Calculated properties

r2SCAN predicts that a Ga atom (with a share of the trapped electrons; neighbours O at 1.82, 1.90 and 1.93 Å; nearest metal In at 2.72 Å; 1.63 Å from the defect) at an O vacancy (charge 0; the missing O was bonded to 2 In and 1 Ga; nearest metals Ga at 1.6 Å, In at 1.7 Å, In at 2.5 Å, In at 3.5 Å and In at 3.5 Å) in amorphous InGaZnO4 (cooled at 270 K/ps) (remark: such values missed their lab check; a learned potential made the glass) has a C_Q(⁷¹Ga) of 21.4 MHz and an asymmetry parameter of the nuclear quadrupole interaction of 0.71.